hybrid DFT (HSE06) gives Ta2Cs3As4O12Cl (No. 12) a calculated band-gap energy of 4.1 eV.

G0W0 with spin-orbit coupling gives HfSrTlSbO6 (No. 216) a calculated band-gap energy of 4.2 eV.

hybrid DFT (HSE06) predicts that Ir2K3H9 (No. 167) has a calculated band-gap energy of 3.7 eV.

r²SCAN+D4 gives ZnAl2S4 (P-3m1) a calculated band-gap energy of 2.1 eV. Experiment gives ZnAl2S4 (layered hexagonal) a band gap of 4.36 eV.

hybrid DFT (HSE06) predicts that antifluorite lithium telluride has a calculated band-gap energy of 3.2 eV.

optB86b-vdW gives CdBaSi (No. 129) a calculated band-gap energy of 0.0 eV.

DFT (r2SCAN) predicts that zinc blende boron nitride has a calculated band-gap energy of 5.0 eV. As measured, it has a band gap of 6.0 eV (cubic).

hybrid DFT (HSE06) gives NiTb18Pb8I18 (No. 164) (remark: 4f levels left out) a calculated band-gap energy of 0.0 eV.